First-principles data

When the (Mn_Ga–Al_Ga) defect complex in wurtzite GaN (charge 0, spin 2, about Cs symmetry, nucleus: Ga with 4 N at 1.92 to 1.95 Å, 3.22 Å from the atom with the most spin, mean of 2 alike) is calculated with HSE, the ⁶⁹Ga quadrupolar coupling constant CQ is 3.07 MHz, the asymmetry parameter η is 0.38, the net unpaired spin inside the atomic Voronoi polyhedron is 0.012 electrons, the s contribution to the site's PAW-sphere spin magnetisation is 0.003 electrons, the integrated p spin density inside the atomic PAW sphere is 0.005 electrons and the integrated d spin density inside the atomic PAW sphere is 0.003 electrons.